{"formula": "the reaction H2* → 2 H* on Ru(0001) precovered with 1.3 chd per nm²", "case": "1.59 nm² cell, chd: 1,3-cyclohexadiene", "xc": "optB88-vdW//rev-vdW-DF2", "remark": "not checked against measurements; the search may have missed a lower arrangement of the layer", "Δ_rE for separately adsorbed species [eV]": -0.67}
{"formula": "reaction CHCHCHCHC* + O* → CHCCHCHC* + OH* on the W(110) surface", "xc": "RPBE//rev-vdW-DF2", "remark": "not checked against measurements", "Δ_rE for separately adsorbed species [eV]": 0.49}
{"formula": "the reaction Cu(P(CH3)3)(acac)* → Cu(acac)* + P(CH3)3* on Cu(111)", "case": "acac: acetylacetonate", "xc": "rev-vdW-DF2", "remark": "this method puts whole depositions too far uphill", "Δ_rE for separately adsorbed species [eV]": -0.07}
{"formula": "otherwise clean silicon(001)-2×1 with one carbon atom in the nearest like top site not bonded to the site", "case": "reaction SiH2Cl* → SiH2* + Cl* (decomposition of an adsorbed fragment; the group's Cl moves to a surface Si atom that is three or more bonds from its site, and its Si atom bonds to a surface Si atom that is two bonds from its site) at the two atoms of one dimer (Si-SiH2Cl and Si-Cl), 2.36 nm² slab cell", "xc": "r²SCAN+rVV10", "remark": "not checked against measurements; a state with two lone dangling bonds may have a lower, spin-polarized form", "Δ_rE [eV]": -0.65}
{"formula": "loss of one F atom from adsorbed Al(C2H5)2F to the Al/Rh-terminated RhAl(110) surface, leaving Al(C2H5)2* and F*", "xc": "RPBE//rev-vdW-DF2", "remark": "this method puts whole depositions too far uphill", "Δ_rE for separately adsorbed species [eV]": 0.67}
{"formula": "the reaction N(CH3)2* + N2H4* → HN(CH3)2* + NH2NH* on Mo(110)", "xc": "optB88-vdW//rev-vdW-DF2", "remark": "not checked against measurements", "Δ_rE for separately adsorbed species [eV]": -0.53}
{"formula": "SiCl2OC(CH3)(CHC(CH3)(O))* → SiClOC(CH3)(CHC(CH3)(O))* + Cl* on Si-terminated NiSi2(111)", "xc": "r²SCAN+rVV10//rev-vdW-DF2", "remark": "not checked against measurements", "Δ_rE for separately adsorbed species [eV]": -0.07}
{"formula": "reaction AlCpCl* → Al(Cp)* + Cl* on Al-terminated γ-TiAl(110)", "xc": "RPBE//rev-vdW-DF2", "remark": "this method puts whole depositions too far uphill", "Δ_rE for separately adsorbed species [eV]": 0.09}
{"formula": "reaction Ir(EtCp)(chd)* + O* → Ir(cyclo[CH2CHCHCHCHCH])(EtCp)* + OH* on Ir(111)", "case": "chd: 1,3-cyclohexadiene", "xc": "RPBE//rev-vdW-DF2", "remark": "this method puts whole depositions too far uphill", "Δ_rE for separately adsorbed species [eV]": -1.33}
{"formula": "fragmentation Ta(CH3O)2N(a) → Ta(CH3O)N(a) + CH3O(a) on (10-11)-oriented ε-TaN with nitrogen termination", "xc": "optB88-vdW//rev-vdW-DF2", "remark": "this method puts whole depositions too far uphill", "Δ_rE for separately adsorbed species [eV]": 0.22}
{"formula": "a-SiO2 (4.1 OH/nm²)", "case": "reaction [C4H10O3P]* + Mo(CO)6 → [C4H10O3P]Mo(CO)5* + CO at a full inhibitor layer of butylphosphonic acid (bound by BuPO3H2 + OH* → PC4H10O3* + H2O; 3.4 per nm²), lateral cell area: 1.45 nm²", "xc": "r²SCAN+rVV10", "remark": "not checked against measurements; one patch of a glass that a learned potential made; the separated products may be too high; the slab has a lower form", "net reaction energy with reactants and products at infinite separation [eV]": 0.47}
{"formula": "H atom transfer from adsorbed CH2NCH to the Si-terminated CoSi2(111) surface, leaving CHNCH*", "xc": "rev-vdW-DF2", "remark": "not checked against measurements", "Δ_rE for separately adsorbed species [eV]": 0.10}
{"formula": "a-Al2O3 (7.2 OH/nm²)", "case": "reaction O-H* + Mo(NMe2)4 → O-Mo(NMe2)3* + HNMe2 (Mo(NMe2)4 = tetrakis(dimethylamido)molybdenum), lateral cell area: 1.11 nm²", "xc": "r²SCAN+rVV10", "remark": "not checked against measurements; a structure isn't fully relaxed; one patch of a glass that a learned potential made; the slab has a lower form", "ΔE_rxn (separated reactants → adsorbed products) [eV]": -1.51, "product desorption energy [eV]": 0.67}
{"formula": "otherwise clean Si (001)-2×1 surface with −3.0% in-plane lattice strain", "case": "reaction SiH2* → SiH* + H* (decomposition of an adsorbed fragment; the group's H moves to a surface Si atom that is two bonds from its site) bridging the two atoms of one dimer (Si and Si), 2.22 nm² slab cell", "xc": "rev-vdW-DF2//r²SCAN+rVV10", "remark": "not checked against measurements", "ΔE to the best-site product found [eV]": 0.05}
{"formula": "bare TiN(100)", "case": "reaction Ru(EtCp)2 → C14H17Ru* + H* (by C-H scission, on the surface's metal atoms; Ru(EtCp)2 = bis(ethylcyclopentadienyl)ruthenium) at a full inhibitor layer of butylamine (bound by BuNH2 → C4H10N* + ½ H2; 5.6 per nm²), 1.78 nm² cell", "xc": "optB88-vdW//r²SCAN+rVV10", "remark": "not checked against measurements; other bonds change too", "ΔE_rxn (separated reactants → adsorbed products) [eV]": 1.88}
{"formula": "surface reaction SiHCl2* → SiHCl* + Cl* on the Si-terminated MnP-type RhSi(011) surface (axes b < a < c)", "xc": "RPBE//rev-vdW-DF2", "remark": "not checked against measurements", "Δ_rE for separately adsorbed species [eV]": -0.35}
{"formula": "elementary step C2H5* → CH3* + CH2* on the Ru/Si-terminated (110) surface of RuSi in the CsCl structure type", "xc": "rev-vdW-DF2", "remark": "not checked against measurements", "Δ_rE for separately adsorbed species [eV]": 0.66}
{"formula": "the reaction BCl* → B* + Cl* on Rh(211)", "xc": "r²SCAN+rVV10//rev-vdW-DF2", "remark": "not checked against measurements; the slab's lower magnetic state isn't used", "Δ_rE for separately adsorbed species [eV]": -0.72}
{"formula": "amorphous Si2N2O", "case": "reaction Si-O + H2O → Si-OH + H-O of one molecule with one Si-O bond, at one 1.63 Å bond picked for a low transition state, with the attacked Si bonded to 3 O and 1 N, and the leaving O to 2 Si at an angle of 120° to the bond", "xc": "PBE0-D3(BJ) on r²SCAN+rVV10 geometries", "remark": "the same calculation in r2SCAN+rVV10 missed its lab check on reaction energies; a learned potential made the glass; the attacked bond doesn't fully break", "energy of reaction from the separated gas molecule and glass, negative when energetically favored [eV]": -0.70}
{"formula": "β-Si3N4(0001) substrate with reactive-site densities of 6.0 NH2/nm² and 6.0 NH/nm²", "case": "reaction N-H* + ZrCl4 → N-ZrCl3* + HCl (first ligand exchange), 1.50 nm² slab cell", "xc": "ωB97M-V//r²SCAN+rVV10", "remark": "not checked against measurements", "net reaction energy including product desorption, from separated reactants to separated products [eV]": -0.42, "E_rxn at the most stable site found (separated products vs. separated reactants) [eV]": -0.97, "pre-desorption reaction energy, from separated reactants to adsorbed products [eV]": -0.81, "E_des of the gaseous product [eV]": 0.40}
{"formula": "reaction Ti(N(CH3)2)3(Cp)* → Ti(N(CH3)2)3* + (Cp)* on Si-terminated TiSi(210) (axes b < c < a)", "xc": "rev-vdW-DF2", "remark": "this method puts whole depositions too far uphill", "Δ_rE for separately adsorbed species [eV]": -1.64}
{"formula": "conversion of surface-bound SiCl3OC(CH3)(CHC(CH3)(O)) to surface-bound SiCl2OC(CH3)(CHC(CH3)(O)) plus one Cl adatom on the silicon-terminated (011) face of IrSi (b the shortest axis, c the longest)", "xc": "rev-vdW-DF2", "remark": "not checked against measurements; a lower, chelated state may have been missed", "Δ_rE for separately adsorbed species [eV]": -1.28}
{"formula": "bare (111) face of platinum", "case": "reaction HfCl4 → HfCl3* + Cl*, lateral cell area: 1.07 nm²", "xc": "RPBE//r²SCAN+rVV10", "remark": "not checked against measurements; its electronic state is in doubt", "ΔE_rxn (separated reactants → adsorbed products) [eV]": 0.31}
{"formula": "reaction Ti(C6H6)* → Ti(cyclo[CCHCHCHCHCH])* + H* on Si-terminated C49-TiSi2(021) (axes a < c < b)", "xc": "rev-vdW-DF2", "remark": "this method puts whole depositions too far uphill", "Δ_rE for separately adsorbed species [eV]": 0.39}
{"formula": "the reaction AlCl3F* → AlCl2F* + Cl* on Al-terminated RuAl(100)", "xc": "r²SCAN+rVV10//rev-vdW-DF2", "remark": "this method puts whole depositions too far uphill", "Δ_rE for separately adsorbed species [eV]": 0.13}
{"formula": "otherwise H-covered GaN(0001)", "case": "reaction CH3* + H* → CH4(g) (recombinative desorption) at two neighbouring top atoms (Ga-CH3 and Ga-H), H on three top atoms in four, 1.05 nm² cell", "xc": "r²SCAN+rVV10", "remark": "not checked against measurements", "reaction energy ΔE_r to the isolated products [eV]": 2.11, "reaction energy to the adsorbed products, before desorption [eV]": 2.04, "E_des of the gaseous product [eV]": 0.08}
{"formula": "reaction SiH2Cl2* → SiHCl2* + H* on Ni/Si-terminated NiSi(111) precovered with 1.9 acac per nm²", "case": "1.54 nm² cell, acac: acetylacetonate", "xc": "r²SCAN+rVV10//rev-vdW-DF2", "remark": "not checked against measurements", "Δ_rE for separately adsorbed species [eV]": -1.06}
{"formula": "CH3NH2_ads → CH3NH_ads + H_ads on silicon-terminated tetragonal WSi2(112)", "xc": "optB88-vdW//rev-vdW-DF2", "remark": "not checked against measurements", "Δ_rE for separately adsorbed species [eV]": -0.62}
{"formula": "the reaction AlH(CH3)Br* → AlH(CH3)* + Br* on Al-terminated Al3Ti(110)", "xc": "optB88-vdW//rev-vdW-DF2", "remark": "this method puts whole depositions too far uphill", "Δ_rE for separately adsorbed species [eV]": 0.16}
{"formula": "amorphous sp²-bonded BN", "case": "reaction B-N + HF → B-F + H-N of one molecule with one B-N bond, at one 1.42 Å bond picked as typical, with the attacked B bonded to 3 N, and the leaving N to 3 B at angles of 102° and 115° to the bond", "xc": "r²SCAN on r²SCAN+rVV10 geometries", "remark": "the same calculation in r2SCAN+rVV10 missed its lab check on reaction energies; the glass is a bond-switching model; the molecule splits at another bond first; the attacked bond doesn't fully break", "energy of reaction from the separated gas molecule and glass, negative when energetically favored [eV]": -0.66}
{"formula": "organosilica glass (SiCOH) with Si:CH3 = 3:1 (model composition Si30C10O55H30)", "case": "reaction Si-O + HF → Si-F + H-O of one molecule with one Si-O bond, min. found across such bonds", "xc": "PBE0-D3(BJ) on r²SCAN+rVV10 geometries", "remark": "the same calculation in r2SCAN+rVV10 missed its lab check on reaction energies; the glass is a bond-switching model", "energy of reaction from the separated gas molecule and glass, negative when energetically favored [eV]": -0.91}
{"formula": "elementary step Al(C2H5)3Cl* → Al(C2H5)2Cl* + C2H5* on Al3Sc(111) with mixed Al/Sc termination", "xc": "RPBE//rev-vdW-DF2", "remark": "this method puts whole depositions too far uphill", "Δ_rE for separately adsorbed species [eV]": -0.46}